Crystal & Space group & Method & Result \\
\hline
Na$_3$ScCr$_2$S$_6$ & C2/m & DFT (r2SCAN) & mean Bader basin volume (Na) 8.9 Å³; mean Bader basin volume (Sc) 9.9 Å³; mean Bader basin volume (Cr) 9.9 Å³; mean Bader basin volume (S) 27.7 Å³ \\
Y$_3$Au$_3$Al$_8$ & C2/m & DFT (r2SCAN) & mean Bader basin volume (Y) 15.9 Å³; mean Bader basin volume (Au) 33.1 Å³; mean Bader basin volume (Al) 14.9 Å³ \\
Y$_5$GeSi$_2$ & I4/mcm & DFT (r2SCAN) & mean Bader basin volume (Y) 18.8 Å³; mean Bader basin volume (Ge) 38.7 Å³; mean Bader basin volume (Si) 30.7 Å³ \\
Pd$_2$TiSi & Cmcm & DFT (r2SCAN) & mean Bader basin volume (Pd) 18.2 Å³; mean Bader basin volume (Ti) 10.6 Å³; mean Bader basin volume (Si) 12.4 Å³ \\
Er$_6$Co$_2$Ga & Immm & DFT (r2SCAN) & mean Bader basin volume (Er) 21.3 Å³; mean Bader basin volume (Co) 23.3 Å³; mean Bader basin volume (Ga) 35.2 Å³ \\
C$_{10}$H$_7$Br$_2$NO$_3$S & P$\bar{1}$ & r2SCAN+rVV10 & mean Bader basin volume (C) 8.3 Å³; mean Bader basin volume (H) 6.7 Å³; mean Bader basin volume (O) 17.9 Å³; mean Bader basin volume (N) 11.6 Å³; mean Bader basin volume (S) 23.4 Å³; mean Bader basin volume (Br) 33.6 Å³ \\
K4Ti3S14 & C2/c & DFT (r2SCAN) & mean Bader basin volume (K) 21.9 Å³; mean Bader basin volume (Ti) 8.9 Å³; mean Bader basin volume (S) 27.9 Å³ \\
TaCoGe & Pnma & DFT (r2SCAN) & mean Bader basin volume (Ta) 14.1 Å³; mean Bader basin volume (Co) 12.1 Å³; mean Bader basin volume (Ge) 15.2 Å³ \\
Cs$_3$PtH$_5$ & P4/mbm & DFT (r2SCAN) & mean Bader basin volume (Cs) 38.7 Å³; mean Bader basin volume (Pt) 31.7 Å³; mean Bader basin volume (H) 11.8 Å³ \\
Ti$_2$CoCu & Fm$\bar{3}$m & DFT (r2SCAN) & mean Bader basin volume (Ti) 10.5 Å³; mean Bader basin volume (Co) 17.9 Å³; mean Bader basin volume (Cu) 16.7 Å³ \\
AgGa$_2$Sn$_2$ & P4/mbm & DFT (r2SCAN) & mean Bader basin volume (Ag) 21.6 Å³; mean Bader basin volume (Ga) 18.3 Å³; mean Bader basin volume (Sn) 25.4 Å³ \\
Co$_2$Ta$_9$Se$_6$ & P$\bar{6}$2m & DFT (r2SCAN) & mean Bader basin volume (Co) 15.3 Å³; mean Bader basin volume (Ta) 15.5 Å³; mean Bader basin volume (Se) 24.7 Å³ \\
La$_{12}$Ru$_6$Sn & Im$\bar{3}$ & DFT (r2SCAN) & mean Bader basin volume (La) 27.6 Å³; mean Bader basin volume (Ru) 26.4 Å³; mean Bader basin volume (Sn) 49.9 Å³ \\
Zr3Pd2Pt & P21/m & DFT (r2SCAN) & mean Bader basin volume (Zr) 14.3 Å³; mean Bader basin volume (Pd) 22.8 Å³; mean Bader basin volume (Pt) 25.8 Å³ \\
Mn2Sb3Te & Pm & DFT (r2SCAN) & mean Bader basin volume (Mn) 13.9 Å³; mean Bader basin volume (Sb) 30.7 Å³; mean Bader basin volume (Te) 32.8 Å³ \\
Pt$_2$Zn$_3$ & Fdd2 & DFT (r2SCAN) & mean Bader basin volume (Pt) 19.1 Å³; mean Bader basin volume (Zn) 11.1 Å³ \\